{"formula": "Ti₅Te₄", "sg": "I4/m, tetragonal", "case": "no spin", "xc": "r2SCAN+rVV10", "energy of formation [eV/atom]": -0.8}
{"formula": "Y₃Ru", "sg": "Pnma, orthorhombic", "xc": "r2SCAN", "energy of formation [eV/atom]": -0.3}
{"formula": "BaO₃", "sg": "P-42₁m, tetragonal", "xc": "r2SCANh", "energy of formation [eV/atom]": -1.4}
{"formula": "HfFeAl", "sg": "Cmcm", "xc": "r2SCAN", "energy of formation [eV/atom]": -0.4}